Calculated properties

* Pbcn-phase HfO$_{2}$ with Mg and W substituting 6.25% and 6.25% of the cations, respectively, stress-free, one quasi-random Hf28Mg2W2O64 cell: PBEsol (remark: not checked against measurements) energy relative to the polar o-phase (Pca2_1) 35.2 meV per formula unit
* Ca:Hf$_{0.75}$Zr$_{0.25}$O$_{2}$ in the non-polar Pbcn phase, with Ca on 3.12% of cation sites and compensating V_O on 1.56% of O sites, stress-free, one quasi-random Hf23Zr8CaO63 cell: PBEsol (remark: not checked against measurements) energy relative to the polar o-phase (Pca2_1) 90.7 meV per formula unit
* antipolar orthorhombic (Pbca) HfO2 with Tb on 6.25% of the cation sites and compensating vacancies on 1.56% of the O sites, stress-free, one quasi-random Hf30Tb2O63 cell: r2SCAN (remark: not checked against measurements) energy relative to the polar o-phase (Pca2_1) -12.7 meV per formula unit
* monoclinic HfO$_{2}$ (P21/c) alloyed with Si and Ce at 6.25% and 6.25% of the metal sites, respectively, stress-free, one quasi-random Hf28Si2Ce2O64 cell: HSE06 on r2SCAN+rVV10 geometries (remark: not checked against measurements) energy relative to the polar o-phase (Pca2_1) -61.3 meV per formula unit